Hf(N(CH3)2)4 adsorbed on Si-terminated HfSi(210) (axes b < c < a) by rev-vdW-DF2 → shortest bond from adsorbate Hf to surface Si 2.87 Å, shortest bond from adsorbate Hf to surface Hf 3.44 Å, shortest bond from adsorbate N to surface Hf 2.30 Å, shortest bond from adsorbate C to surface Hf 2.85 Å, shortest bond from adsorbate H to surface Hf 2.34 Å, longest Hf-N bond length within the adsorbate 2.34 Å